- a regular C-C bond with added S near the interface of SiO2 on the polar faces of 4H-SiC (model 4), 1.1 Å into the 4H-SiC from interface 1, the Si face, (0001), of 4H-SiC against SiO2: TASK (remark: one site in one model; shallow levels aren't counted; the defect moves or rebonds away from this site) energetically favored charge state across the whole 4H-SiC bandgap 0.00 e